{"formula": "MnNb2", "sg": "P-3m1, trigonal", "xc": "LDA (VWN)", "calculated band gap [eV]": 0.00}
{"formula": "Ga3InSbAs3", "sg": "P1, triclinic", "xc": "r2SCAN+SOC", "remark": "doubtful: the gap is so narrow that the bands may be crossed or inverted", "calculated band gap [eV]": 0.13}
{"formula": "AlPGeS", "sg": "P3m1, trigonal", "case": "at the lattice parameters of AlPSiS", "xc": "DD-RSH-CAM", "calculated band gap [eV]": 1.81}
{"formula": "NbTaO4", "sg": "Pmn21, orthorhombic", "xc": "DFT-HSE06", "calculated band gap [eV]": 0.00}
{"formula": "NiIrSr", "sg": "Imma, orthorhombic", "case": "uniaxial strain ε = +0.8% along [100]", "xc": "r2SCAN-L", "calculated band gap [eV]": 0.00}
{"formula": "Bi4Sr4K2RbCs", "sg": "I4mm, tetragonal", "xc": "DFT-HSE06", "calculated band gap [eV]": 1.12}
{"formula": "RbCN", "sg": "R3m", "xc": "SCAN", "calculated band gap [eV]": 5.49}
{"formula": "SnTi7", "sg": "I4/mmm, tetragonal", "xc": "HISS", "calculated band gap [eV]": 0.00}